Calculated properties

Calculations on V6Cr5In (Immm) with DFT-PBEsol yield a formation energy per atom of 0.0 eV atom⁻¹.

With v2-sregTM, we obtain for ErSH (P-6m2) a near-Fermi-level density of states (DOS, window half-width ≈ 0.2 eV) of 0.738 states/eV per atom, an average Fermi velocity of 0.430 10⁵ m/s, a spin polarisation in the vicinity of the Fermi level of -98.44 % and a maximum spin magnetic moment on a single atom of 2.962 Bohr magnetons.

Calculations on Ga7As5Sb2 (R3m) with DFT-r2SCAN yield a volume of 24 Å^3/atom.

Calculations on ordered Hf0.5Zr0.25Ti0.25O2 (P-42m) (under biaxial strain of -1% in the (001) plane) with DFT-r2SCAN (remark: doubtful) yield an orientationally averaged effective hole mass (harmonic average) of 2.535 mₑ.

Calculations on ordered In0.8Ga0.2P0.6As0.4 (Imm2) (under biaxial strain of +2% in the (001) plane, other dimensions fixed) with DFT-r2SCAN yield a strain-induced change in total energy of 8.840 meV/atom and an average in-plane stress (tensile positive) of 2.698 GPa.

Calculations on RaSrSTe (P2/m) (Pm chemical order, 67% hetero-pairs) with DFT-PBEsol yield a calculated electronic band gap of 1.6 eV.

With DFT-HSE06, we obtain for Hf4NiGa intermetallic (P4/mcc) a volume of 19 Å^3/atom.

Calculations on PbBi2Te2Se2 (P2/m) (+1.5% uniaxial deformation along [100]) with GFN1-xTB (tight binding) yield a strain-induced change in total energy of 0.704 meV/atom and a σ (uniaxial, tension positive) of 0.522 GPa.

With DFT-r2SCAN, we obtain for Mn4GaC2As (P-6m2) a near-Fermi-level density of states (DOS, window half-width ≈ 0.2 eV) of 0.479 states/eV per atom, a spin polarisation in the vicinity of the Fermi level of -18.99 % and a maximum spin magnetic moment on a single atom of 2.604 Bohr magnetons.

With DFT-HSE06, we obtain for Sc2VAsO8 (I-4) (-1% uniaxial deformation along [001]) a CBM effective mass of 3.22 mₑ.

Calculations on Sn3Mg2SeTe4 (R3m) with DFT-r2SCAN (remark: doubtful: it includes the strain energy of another functional's geometry) yield a formation energy per atom of -0.6 eV atom⁻¹.

Calculations on DyCuPb intermetallic (P6_3mc) with DFT-r2SCAN yield a volume of 23 Å^3/atom.